## hexagonal Zn15In (P-6m2, No. 187), point defect Au_Zn (site 3 of 5), 1 in 45
DFT-r2SCAN results
density of states within about 0.4 eV of the Fermi level: 0.197 states/eV per atom

## Ag4CuAl3 (P2/m), (110) surface, 9.8 Å film
DFT-HSE06 results
work function: 4.53 eV

## trigonal Mg2Ga2S5 (P-3m1, No. 164), nanosheet, 1 layer
DFT (LDA) results
hole mass (harmonic mean over directions): 0.547 m_e

## hexagonal TiPtGa (P6_3/mmc, No. 194)
DFT-PBEsol results
formation energy: -0.85 eV per atom

## tetragonal In4GaAs4Sb (I-4m2, No. 119), (100) surface plane, 6.5 Å film
MACE-MPA-0 (machine-learned potential) results
surface energy: 0.47 J/m²

## tetragonal TiTa2NbC4 (I-4m2, No. 119), (100) surface plane, 4.4 Å film
r2SCAN+SOC results
remark: doubtful: it includes the strain energy of another functional's geometry
surface energy: 1.87 J/m²

## monoclinic Mg3HfTi2N6 (C2/m, No. 12), point defect N_i (q = 0), 48-atom cell, from the pure elements
DFT-r2SCAN results
formation energy: 3.73 eV

## tetragonal PrY3Cu8P8 (I4mm, No. 107)
DFT-PBEsol results
magnetic moment: 0.11 μB per atom

## monoclinic Hf4MoGe3 (C2/c, No. 15), point defect Si_Ge (next to 2 Ge and 8 Hf), 1 in 12
optB88-vdW results
remark: doubtful: it includes the strain energy of another functional's geometry
substitution energy: -0.54 eV

## monoclinic Pb3Zn2S2Te3 (Cm, No. 8), (010) surface plane, 6.1 Å film
DFT-HSE06 results
mean distance to the nearest neighbour: 2.557 Å
distance between the film's outermost nuclei: 4.915 Å
shortest distance between two atoms: 2.130 Å

## tetragonal AgZn4 (I4/mmm, No. 139), (101) surface plane, 8.2 Å film
HSE12 results
remark: doubtful: it includes the strain energy of another functional's geometry
surface energy: 0.72 J/m²

## SrMgAu2Ge2 (P-3m1)
PET-MAD-S 1.6 (machine-learned potential) results
bulk modulus: 67 GPa

## wurtzite MgTe (P63mc), Co substituting for Mg, 1 in 24
PBEsol+U+SOC results
net spin moment of the cell: 2.988 μB
largest spin moment on one atom: 2.503 μB
largest orbital moment on one atom, in size: 0.196 μB

## trigonal RbMgBiCl6 (P312, No. 149), point defect V_Cl (q = 0), 27-atom cell, from the pure elements
DFT (LDA) results
remark: doubtful: it includes the strain energy of another functional's geometry
formation energy: 3.65 eV

## Ba2GeTe5 (Cm), neutral Te vacancy (site 3 of 4), 32-atom cell
DFT-HSE06 results
density of states within about 0.4 eV of the Fermi level: 0.076 states/eV per atom

## orthorhombic RuRh5Al6 (Immm, No. 71)
DFT-HSE06 results
density of states within about 0.4 eV of the Fermi level: 0.115 states/eV per atom